Simulation summary

We ran MACE-MPA-0+D3(BJ) (machine-learned potential) on Y2Cu2O2SeS [Imma] and found that its formation energy is -2.09 eV per atom. When neutral interstitial indium (In_{i}) in tetragonal AgCa2In5 [I4/mmm, tetragonal] (32-atom cell, from the pure elements) is calculated with GGA-PBEsol (remark: doubtful: a reported test of magnetic order or of stability may not show what is said of it), the formation energy is -0.55 eV. We ran vdW-DF3-opt1 on Hf5Al11 [P4mm] and found that its density of states within about 0.4 eV of the Fermi level is 0.382 states/eV per atom. When the (100) surface of Ni4Cu3Al [I4/mmm] (5.4 Å film) is calculated with r²SCAN, the surface energy is 2.19 J/m². When Sn substituting for Sb in Hf6InSb [Pm-3] (1 in 4) is calculated with PET-OMat-S (machine-learned potential), the substitution energy is 0.09 eV. When a rock salt CrN(001) slab [Fm-3m, cubic] (6.1 Å film) is calculated with DFT-LDA (remark: not the ground state), the work function is 4.42 eV. When tetragonal Al2La4O [I4/mmm, tetragonal] is calculated with HISS, the volume is 29.0 Å³ per atom. When hafnium at the titanium position (Hf_{Ti}) in orthorhombic N4Ta2TiZr [Pmm2, orthorhombic] (1 in 4) is calculated with r2SCAN+SOC, the substitution energy is -0.10 eV.